crystal, space group, case, theory, remark, most positive stable charge [e], lower limit of the stable charge states [e]
zinc-blende CdS, "F4̄3m, cubic", Znᵢ, DD-RSH-CAM, a further charge may be stable; a lower state may be missing; this method missed its lab check, 2, 0.00